According to PET-MAD-S 1.6 (machine-learned potential), SrPdO2 [P4/mmm] (-1% biaxial strain in the (100) plane) has a volume of 13.9 Å³/atom.
At the PBE level, FeNi2Sn7 [Fmm2] shows a largest spin moment on one atom of 1.150 μB.
At the RPBE level, TiNbO4 (titanium niobium oxide) [I-4m2, No. 119] (remark: doubtful: it includes the strain energy of another functional's geometry) shows a formation energy of -2.60 eV/atom.
At the PBEsol level, WVO4 (tungsten vanadium oxide) [Cmmm, No. 65] shows a lattice constant a of 6.627 Å, a lattice constant b of 6.789 Å, a lattice constant c of 2.773 Å, a density of 7.953 g/cm³, a mean distance to the nearest neighbour of 1.939 Å and a shortest distance from V to its first shell of neighbours of 1.940 Å.
According to LDA, Mg3CTe [Pm-3m, No. 221] (remark: doubtful) has a mean electronic relative permittivity of 12.09.
According to SevenNet-0 (machine-learned potential), In3PAsSb [Cm, No. 8] (uniaxially strained by -1.5% along [100]) has a volume of 30.4 Å³/atom.
At the PBEsol level, HfZr2NbN4 [R3m] (-0.75% uniaxial strain along [0001]) shows a lattice constant a of 3.188 Å, a lattice constant c of 30.86 Å, a density of 9.354 g/cm³, a mean distance to the nearest neighbour of 2.232 Å, a shortest distance from Nb to its first shell of neighbours of 2.212 Å and a longest distance from Nb to its first shell of neighbours of 2.240 Å.
At the PBE level, ordered GeMgSe0.5Te1.5 [P4/mmm, No. 123] shows a formation energy of -0.50 eV/atom.
According to PBE, ordered Mg0.5Zn0.5O [Cmmm, No. 65] has a volume of 12.8 Å³/atom.
According to LDA, ZrN (zirconium nitride) [P63/mmc, No. 194] (uniaxially strained by +0.75% along [11-20]) has a density of states within about 0.2 eV of the Fermi level of 0.255 states/eV per atom, an energy relative to the unstrained cell of 0.838 meV/atom and a uniaxial stress, positive in tension of 3.331 GPa.
According to r2SCAN0, InCuP2Se6 [P-31c, No. 163] has a calculated band gap of 2.13 eV.
According to PBEsol, intermetallic Co3Cu3Sn2 [Amm2, No. 38] ((001) plane strained biaxially by -4.5%) has a volume of 12.5 Å³/atom.
At the PBE+D3 level, AgLi3Cl3Br [I4mm, No. 107] (uniaxially strained by -2% along [110]) shows a volume of 19.2 Å³/atom.
According to PBEsol+D3(BJ), PbCsI2Br perovskite [P4/mmm, No. 123] has a calculated band gap of 1.21 eV.
According to MACE-MPA-0 (machine-learned potential), Ru3PtNiSi5 (ruthenium platinum nickel silicide) [P4mm, No. 99] has a volume of 12.7 Å³/atom.
Experiment gives PdFe (P4/mmm) a = 2.73, c = 3.73 Å (L1_0, small primitive tetragonal cell). According to PBEsol, L10 PdFe [P4/mmm] has a density of 10.22 g/cm³, a mean distance to the nearest neighbour of 2.644 Å, a lattice constant a of 2.666 Å, a lattice constant c of 3.710 Å and a mean distance from the Pd site to its 12 nearest neighbours of 2.651 Å.